| Crystal | System | Theory | Remark | Result |
|---|---|---|---|---|
| gallium nitride | F_i–Be_Ga complex, charge -1, spin 1/2, about Cs symmetry, nucleus: Ga with 4 N at 1.96 to 1.97 Å, 2.46 Å from the atom with the most spin | HSE | - | CQ(⁶⁹Ga) 5.64 MHz; asymmetry parameter of the electric-field-gradient (EFG) tensor 0.51; Voronoi atomic spin population ρ 0.003 electrons; s-orbital spin population in the atom's PAW sphere -0.005 electrons; spin-up minus spin-down p occupation in the atom's PAW sphere -0.005 electrons; d contribution to the site's PAW-sphere spin magnetisation 0.008 electrons |
| beta-gallium oxide | Be_Ga, charge +1, spin 1, on the Ga site with 4 O at a mean 1.84 Å, about C1 symmetry, nucleus: Ga with 4 O at 1.81 to 1.93 Å, 3.37 Å from the atom with the most spin | r2SCAN on HSE06 geometries | a lower, rearranged state exists | CQ(⁶⁹Ga) 27.9 MHz; Voronoi atomic spin population ρ -0.007 electrons |